With hybrid DFT (HSE06), we obtain for La6IrO12 [R-3, no. 148] a largest single-site spin moment (m_max) of 1.492 μB.
Calculations on hexagonal Gd2O3 (-3.6% biaxial strain in the (10-10) plane, other dimensions held) with PBEsol+SOC yield a largest single-site spin moment (m_max) of 6.729 μB and a maximum on-site orbital magnetic moment (absolute value) of 0.015 μB.
With hybrid DFT (HSE06), we obtain for ErPdSb [F-43m, no. 216] a largest single-site spin moment (m_max) of 3.019 μB.
Calculations on Ba2RuInO6 [Fm-3m, no. 225] (+0.5% biaxial strain in the (111) plane) with DFT-PBEsol (remark: not the ground state) yield a largest single-site spin moment (m_max) of 1.619 μB, a ΔE vs. the undeformed cell of 0.574 meV per atom and a mean in-plane stress (negative in compression) of 1.340 GPa.
Calculations on Ba3CaFe2O9 [P-3m1] with DFT-PBEsol yield a largest single-site spin moment (m_max) of 2.127 μB.
Calculations on CdNiC2O6 [R-3, no. 148] (+2% biaxial strain in the (0001) plane) with DFT (r2SCAN) yield a largest single-site spin moment (m_max) of 1.722 μB, a ΔE vs. the undeformed cell of 6.026 meV per atom and a mean in-plane stress (negative in compression) of 4.731 GPa.
Calculations on stannite CuMn2InSe4 (-2.25% biaxial strain in the (001) plane) with DFT-PBEsol yield a largest single-site spin moment (m_max) of 3.970 μB, a ΔE vs. the undeformed cell of 3.736 meV per atom and a mean in-plane stress (negative in compression) of -1.136 GPa.
Calculations on GdTlS2 [R-3m] with DFT (LDA) yield a largest single-site spin moment (m_max) of 6.905 μB.
Calculations on RuCuBi2O6 [R3] with HSEsol (remark: not the ground state) yield a largest single-site spin moment (m_max) of 1.642 μB.
With DFT (r2SCAN), we obtain for AgCr4NiS8 [F-43m, no. 216] (on the lattice of AgCr4NiSe8) a largest single-site spin moment (m_max) of 3.026 μB.
With rVV10, we obtain for HfVPtS6 [P3m1] a largest single-site spin moment (m_max) of 1.177 μB.
With hybrid DFT (HSE06), we obtain for Li2CrOBr5 [Cm] a largest single-site spin moment (m_max) of 1.009 μB.
Calculations on VSeBr [P21/m] (at 6 GPa) with rVV10 (remark: doubtful: it relaxed to a cell whose proportions differ from the given one's by over 8%) yield a largest single-site spin moment (m_max) of 0.093 μB.
Calculations on SrCuO6I [P312] (+1.5% uniaxial strain along [1-100], other dimensions held) with PBEsol+SOC yield a largest single-site spin moment (m_max) of 0.866 μB and a maximum on-site orbital magnetic moment (absolute value) of 0.074 μB.
With hybrid DFT (HSE06), we obtain for ScV3O6 [R3] a largest single-site spin moment (m_max) of 1.675 μB and an energy of mixing ΔE_mix (reference states: V2O3 and Sc2O3, both in space group R-3c) of 9.571 meV per atom.
Calculations on Ba2V3O9 [P21] (+1% biaxial strain in the (001) plane) with HSE12 yield a largest single-site spin moment (m_max) of 0.788 μB, a ΔE vs. the undeformed cell of 1.053 meV per atom and a mean in-plane stress (negative in compression) of 1.113 GPa.
With DD-r²SCANH, we obtain for CaMnBr6 [C2, no. 5] a largest single-site spin moment (m_max) of 3.626 μB.
Calculations on Fr2MoCuI6 [Fm-3m, no. 225] (at 0.5 GPa) with PBE0 (remark: not the ground state) yield a largest single-site spin moment (m_max) of 2.594 μB.
Calculations on NbVF6 [I4/mmm, no. 139] with DFT (r2SCAN) yield a largest single-site spin moment (m_max) of 2.251 μB.
With DFT (r2SCAN), we obtain for Ba2RuAlO6 [Fm-3m] (+1.5% shear strain between [110] and [001]) (remark: not the ground state) a largest single-site spin moment (m_max) of 1.688 μB, a ΔE vs. the undeformed cell of 1.152 meV per atom and a σ_shear of 1.998 GPa.
Calculations on RbCrTeS [Cm] with WC yield a largest single-site spin moment (m_max) of 3.104 μB.
Calculations on K2MnCl4Br2 [I4/mmm, no. 139] (+2.4% biaxial strain in the (001) plane) with EV93 yield a largest single-site spin moment (m_max) of 3.024 μB.
With hybrid DFT (HSE06), we obtain for CoCrF6 [R-3] (on the lattice of CoWF6) a largest single-site spin moment (m_max) of 2.760 μB.
Calculations on Li2MnSnSe4 [I-4, no. 82] (-3% biaxial strain in the (001) plane) with BLYP yield a largest single-site spin moment (m_max) of 4.186 μB.
With r²SCAN+rVV10, we obtain for Cu2CoGeSe4 [I-42m] a largest single-site spin moment (m_max) of 2.294 μB.
With DFT (LDA), we obtain for YMnCoGe2 [F222, no. 22] (remark: doubtful: the result may owe much to the strain of another method's geometry) a largest single-site spin moment (m_max) of 2.577 μB.
Calculations on CsCuAlF6 [C2, no. 5] with r²SCAN+rVV10 yield a largest single-site spin moment (m_max) of 0.795 μB.
Calculations on Gd4O4SeS [C2/m, no. 12] with PBEsol+SOC yield a largest single-site spin moment (m_max) of 6.736 μB and a maximum on-site orbital magnetic moment (absolute value) of 0.020 μB.
Calculations on Rb2MnCl5Br [I4mm, no. 107] with optB88-vdW yield a largest single-site spin moment (m_max) of 2.865 μB.
Calculations on Fe3Cd [Cmmm, no. 65] with rev-vdW-DF2 (remark: doubtful: a reported test of magnetic order or of stability may not show what is said of it) yield a largest single-site spin moment (m_max) of 2.437 μB.
Calculations on Ba3Mn2O8 [R-3m, no. 166] with HISS yield a largest single-site spin moment (m_max) of 1.647 μB.
Calculations on BaMn2SbAs [I4mm, no. 107] with M06-SX (remark: not the ground state) yield a largest single-site spin moment (m_max) of 4.200 μB.